According to r²SCAN+rVV10, orthorhombic CrMnO$_2$F$_2$ [#65] has an average volume per atom of 10.5 Å^3/atom.
According to r2SCAN, the (100) surface of orthorhombic NaSr$_3$Sb$_2$H [#71] (slab thickness = 9.4 Å) has a surface energy γ of 0.84 J/m2.
At the MS1 level, Mg8Ag6AlGa [I4/mmm] shows a calculated band gap of 0.00 eV.
According to r²SCAN+SOC, a neutral Bi-on-Ca antisite (Bi$_{Ca}$) in trigonal CaCuBi [#157] (pure-element reservoirs, 27-atom supercell) (remark: doubtful: it includes the strain energy of another functional's geometry) has an energy of formation of 3.22 eV.
According to PBEsol, the (001) surface of tetragonal CaCu$_4$P$_2$ [#136] (slab thickness = 9.4 Å) has a DOS within ~0.2 eV of E$_F$ of 0.193 states/eV per atom.
At the SOGGA level, a Cd substitutional on Sb (Cd$_{Sb}$) (5-fold site) in orthorhombic La$_2$PtNi$_4$Sb$_3$ [#21] (1 in every 9 substituted) shows a DOS within ~0.4 eV of E$_F$ of 0.740 states/eV per atom.
At the r²SCAN50 level, a Sr substitutional on Ba (Sr$_{Ba}$) in cubic Ba$_2$ZnSn [#225] (1 in every 16 substituted) (remark: doubtful) shows a calculated largest gap near E$_F$ of 1.725 eV and a calculated energy of the lowest unoccupied state relative to the highest occupied state of 1.725 eV.
According to HSE06, the (110) surface of tetragonal Ru$_2$NiAl$_3$ [#123] (slab thickness = 4.2 Å) has a work function Φ of 4.74 eV.
At the PBEsol+U level, Ti2CSb [R-3m] shows a DOS within ~0.4 eV of E$_F$ of 0.801 states/eV per atom.
According to r2SCAN, a Be substitutional on Si (Be$_{Si}$) in ε-FeSi-type nickel monosilicide (dopant: Be, 6.25%) has a length of lattice vector a of 4.441 Å, an average nearest-neighbor distance at the 7-coordinate dopant site of 2.396 Å and a per-atom volume change ΔV/V$_0$ of -1.621 %.
According to HSE06, tetragonal Mg$_4$Y$_5$Zn [#123] has a calculated band gap of 0.00 eV.
At the PBEsol level, CdHg2Te3 [F222] shows a DOS within ~0.2 eV of E$_F$ of 0.382 states/eV per atom.